Simulation summary

At the DD-PBE0 on HSE06 geometries level, As on Si's site next to vanadium (V, which isn't a vacancy) on Si's site in 4H-SiC (space group P63mc) (4H polytype, charge 0, spin 1, on the hexagonal site of Si and the quasi-cubic site of Si, about Cs symmetry, nucleus: Si with 4 C at 1.85 to 1.91 Å, 3.01 Å from the atom with the most spin) (remark: the isotropic part lacks core polarization) shows an A_iso(²⁹Si) of -19.6 MHz and an A_dip(²⁹Si) (A∥ = A_iso + 2A_dip) of -0.98 MHz.
According to HSE, Zn on Si's site next to interstitial Cr in diamond cubic Si (space group Fd-3m) (charge +1, spin 3/2, about C3v symmetry, nucleus: Si with 4 Si at 2.35 to 2.36 Å, 4.7 Å from the atom with the most spin, mean of 3 alike) (remark: may be spin-contaminated; the isotropic part lacks core polarization) has an A_iso(²⁹Si) of -2.84 MHz and an A_dip(²⁹Si) (A∥ = A_iso + 2A_dip) of -0.12 MHz.